DFT results

compound, symmetry, method, remark, top zone-centre optical mode [cm^-1]
In3PAs2, "I-4m2, No. 119", DFT-LDA, without LO-TO splitting, 307
TiMoN2, "P-3m1, No. 164", PET-OMAD-S (machine-learned potential), without LO-TO splitting, 582